Simulation summary

Q: What does optB88-vdW//rev-vdW-DF2 give for the step in which adsorbed CH₃CH and adsorbed O react to give adsorbed CH₂CH and adsorbed OH on Mo(110) (remark: not checked against measurements)?
A: The reaction energy at infinite separation of the adsorbed species is 0.49 eV.

Task: estimate the optB88-vdW//rev-vdW-DF2 result for the elementary step CHNH* + * → CNH* + H* on Ru(0001) (remark: not checked against measurements).
Answer: reaction energy at infinite separation of the adsorbed species 0.09 eV